Calculated properties

reaction [Hf(H3SiO4)(OH)3(H2O)2] + H4SiO4 ⇌ [Hf(H3SiO4)2(OH)2(H2O)2] + H2O in aqueous solution, ligand, in any protonation state: silicate
functional: PBE0-D3(BJ)/SMD//B3LYP-D4 with no outer waters
remark: not checked against measurements, and ωB97M-V/SMD's mean absolute error on binding constants is 8.1 log units
logarithm of the equilibrium constant (log_10 K) at 25 °C: 4.9

reaction of [B(OH)4]⁻ with C2H4O2 in water to give [B(C2H3O2)(OH)3]⁻ and H2O, ligand, in any protonation state: acetate
functional: r²SCAN-D4/SMD//B3LYP-D4 with no outer waters
remark: not checked against measurements, and ωB97M-V/SMD's mean absolute error on binding constants is 8.1 log units
logarithm of the equilibrium constant (log_10 K) at 25 °C: 3.3

formation of [VOF2(HF)(H2O)2]⁺ from [VOF2(H2O)3]⁺ and HF in aqueous solution with release of H2O
functional: r²SCAN-D4/SMD//B3LYP-D4 with no outer waters
remark: not checked against measurements, and ωB97M-V/SMD's mean absolute error on binding constants is 8.1 log units
logarithm of the equilibrium constant (log_10 K) at 25 °C: -4.4

reaction [WO2F(OH)(H2O)2] + HF ⇌ [WO2F2(H2O)2] + H2O in aqueous solution
functional: DLPNO-CCSD(T)/CBS//B3LYP-D4 plus ωB97M-V/SMD solvation with no outer waters
remark: not checked against measurements, and ωB97M-V/SMD's mean absolute error on binding constants is 8.1 log units
logarithm of the equilibrium constant (log_10 K) at 25 °C: 5.1

addition of neutral H2O2 to [ReO2(O2)(OH)(H2O)] yielding [ReO3(HO2)(H2O2)(H2O)] in aqueous medium, ligand, in any protonation state: peroxide
functional: r²SCAN-D4/SMD//B3LYP-D4 with 12 explicit outer waters
remark: not checked against measurements, and ωB97M-V/SMD's mean absolute error on binding constants is 1.8 log units; a species may have a lower form; a species often fell apart among outer waters
logarithm of the equilibrium constant (log_10 K) at 25 °C: 1.5

reaction [MoO2F(OH)(H2O)2] + HF ⇌ [MoO2F2(H2O)2] + H2O in aqueous solution
functional: ωB97M-V/SMD//B3LYP-D4 with 12 explicit outer waters
remark: not checked against measurements, and ωB97M-V/SMD's mean absolute error on binding constants is 1.8 log units
logarithm of the equilibrium constant (log_10 K) at 25 °C: 2.3
ΔG° of reaction at 25 °C: -13.0 kJ mol⁻¹

the aqueous equilibrium [ZrF(OH)(H2O)6]²⁺ + HF ⇌ [ZrF2(H2O)6]²⁺ + H2O
functional: PBE0-D3(BJ)/SMD//B3LYP-D4 with 12 explicit outer waters
remark: not checked against measurements, and ωB97M-V/SMD's mean absolute error on binding constants is 1.8 log units
logarithm of the equilibrium constant (log_10 K) at 25 °C: 7.7

reaction of [SbF4(OH)2]⁻ with HF in water to give [SbF5(OH)]⁻ and H2O
functional: ωB97M-V/SMD//B3LYP-D4 with 12 explicit outer waters plus a DLPNO-CCSD(T) correction found without them
remark: not checked against measurements, and ωB97M-V/SMD's mean absolute error on binding constants is 1.8 log units
logarithm of the equilibrium constant (log_10 K) at 25 °C: -1.0

ligand substitution in aqueous medium ([TaO(OH)3(H2O)2] + H⁺ + C2F3O2⁻ ⇄ [Ta(C2F3O2)(OH)4(H2O)] + H2O), ligand, in any protonation state: trifluoroacetate
functional: PBE0-D3(BJ)/SMD//B3LYP-D4 with 12 explicit outer waters
remark: not checked against measurements, and ωB97M-V/SMD's mean absolute error on binding constants is 1.8 log units
logarithm of the equilibrium constant (log_10 K) at 25 °C: 4.4

the aqueous equilibrium [VO2F(OH)]⁻ + HF ⇌ [VO2F2]⁻ + H2O
functional: DLPNO-CCSD(T)/CBS//B3LYP-D4 plus ωB97M-V/SMD solvation with no outer waters
remark: not checked against measurements, and ωB97M-V/SMD's mean absolute error on binding constants is 8.1 log units; a large T1 diagnostic
logarithm of the equilibrium constant (log_10 K) at 25 °C: 6.3

reaction [Hf(OH)4(H2O)2] + H3PO4 ⇌ [Hf(HPO4)(OH)2(H2O)3] + H2O in aqueous solution, ligand, in any protonation state: phosphate
functional: LC-ωPBE-D3(BJ)/SMD//B3LYP-D4 with no outer waters
remark: not checked against measurements, and ωB97M-V/SMD's mean absolute error on binding constants is 8.1 log units
logarithm of the equilibrium constant (log_10 K) at 25 °C: 11.4

reaction of [Ge(HO2)(OH)4]⁻ with H2O2 in water to give [Ge(HO2)2(OH)3]⁻ and H2O, ligand, in any protonation state: peroxide
functional: PBE0-D3(BJ)/SMD//B3LYP-D4 with no outer waters
remark: not checked against measurements, and ωB97M-V/SMD's mean absolute error on binding constants is 8.1 log units
logarithm of the equilibrium constant (log_10 K) at 25 °C: -0.2

the aqueous equilibrium [WO(OH)3(H2O)2] + HF ⇌ [WOF(OH)2(H2O)2] + H2O
functional: LC-ωPBE-D3(BJ)/SMD//B3LYP-D4 with no outer waters
remark: not checked against measurements, and ωB97M-V/SMD's mean absolute error on binding constants is 8.1 log units
logarithm of the equilibrium constant (log_10 K) at 25 °C: 8.2

the aqueous equilibrium [AsO2(OH)2]⁻ + H3PO4 ⇌ [As(HPO4)(OH)4]⁻, ligand, in any protonation state: phosphate
functional: ωB97M-V/C-PCM//B3LYP-D4 with no outer waters
remark: not checked against measurements, and ωB97M-V/SMD's mean absolute error on binding constants is 8.1 log units
logarithm of the equilibrium constant (log_10 K) at 25 °C: 2.7

solution-phase reaction HF + [Hf(OH)6]²⁻ → H2O + [HfF(OH)5]²⁻ (solvent: water)
functional: ωB97M-V/SMD//B3LYP-D4 with 12 explicit outer waters
remark: not checked against measurements, and ωB97M-V/SMD's mean absolute error on binding constants is 1.8 log units; a structure keeps a stray imaginary mode
logarithm of the equilibrium constant (log_10 K) at 25 °C: 10.1
ΔG° of reaction at 25 °C: -57.4 kJ mol⁻¹

reaction of [TeO(OH)5]⁻ with H3PO4 in water to give [Te(HPO4)(OH)5]⁻ and H2O, ligand, in any protonation state: phosphate
functional: PBE0-D3(BJ)/SMD//B3LYP-D4 with 12 explicit outer waters
remark: not checked against measurements, and ωB97M-V/SMD's mean absolute error on binding constants is 1.8 log units
logarithm of the equilibrium constant (log_10 K) at 25 °C: -0.3

solution-phase reaction HF + [GeF2(OH)4]²⁻ → H2O + [GeF3(OH)3]²⁻ (solvent: water)
functional: ωB97M-V/SMD//B3LYP-D4 with 12 explicit outer waters
remark: not checked against measurements, and ωB97M-V/SMD's mean absolute error on binding constants is 1.8 log units
logarithm of the equilibrium constant (log_10 K) at 25 °C: 7.0
ΔG° of reaction at 25 °C: -40.0 kJ mol⁻¹

addition of neutral HF to [WF5(OH)] yielding [WF6(H2O)] in aqueous medium
functional: PBE0-D3(BJ)/SMD//B3LYP-D4 with no outer waters
remark: not checked against measurements, and ωB97M-V/SMD's mean absolute error on binding constants is 8.1 log units
logarithm of the equilibrium constant (log_10 K) at 25 °C: -5.3

formation of [SbCl2(OH)2]⁻ from [SbCl(OH)3]⁻, Cl⁻ and H⁺ in aqueous solution with release of H2O
functional: PBE0-D3(BJ)/SMD//B3LYP-D4 with no outer waters and a literature proton hydration energy
remark: not checked against measurements, and ωB97M-V/SMD's mean absolute error on binding constants is 8.1 log units
logarithm of the equilibrium constant (log_10 K) at 25 °C: 12.8

addition of neutral C3H4O4 to [B(OH)3] yielding [B(C3H3O4)(OH)2(H2O)] in aqueous medium, ligand, in any protonation state: malonate
functional: PBE0-D3(BJ)/SMD//B3LYP-D4 with 12 explicit outer waters
remark: not checked against measurements, and ωB97M-V/SMD's mean absolute error on binding constants is 1.8 log units
logarithm of the equilibrium constant (log_10 K) at 25 °C: -4.4

reaction [WO2(OH)2(H2O)2] + H3PO4 ⇌ [WO2(H2PO4)(OH)(H2O)2] + H2O in aqueous solution, ligand, in any protonation state: phosphate
functional: PBE0-D3(BJ)/SMD//B3LYP-D4 with 12 explicit outer waters
remark: not checked against measurements, and ωB97M-V/SMD's mean absolute error on binding constants is 1.8 log units
logarithm of the equilibrium constant (log_10 K) at 25 °C: 0.8

the aqueous equilibrium [MoO2(H3SiO4)(OH)(H2O)2] + H4SiO4 ⇌ [MoO2(H3SiO4)2(H2O)2] + H2O, ligand, in any protonation state: silicate
functional: PBE0-D3(BJ)/SMD//B3LYP-D4 with no outer waters
remark: not checked against measurements, and ωB97M-V/SMD's mean absolute error on binding constants is 8.1 log units
logarithm of the equilibrium constant (log_10 K) at 25 °C: -0.1

the aqueous equilibrium [B(OH)3] + C2H2O4 ⇌ [B(C2O4)(OH)(H2O)] + H2O, ligand, in any protonation state: oxalate
functional: ωB97M-V/C-PCM//B3LYP-D4 with no outer waters
remark: not checked against measurements, and ωB97M-V/SMD's mean absolute error on binding constants is 8.1 log units
logarithm of the equilibrium constant (log_10 K) at 25 °C: -6.3

formation of [GeCl4] and H2O from [GeCl3(OH)], Cl⁻ and H⁺ in aqueous solution
functional: ωB97M-V/C-PCM//B3LYP-D4 with no outer waters and a literature proton hydration energy
remark: not checked against measurements, and ωB97M-V/SMD's mean absolute error on binding constants is 8.1 log units
logarithm of the equilibrium constant (log_10 K) at 25 °C: -3.7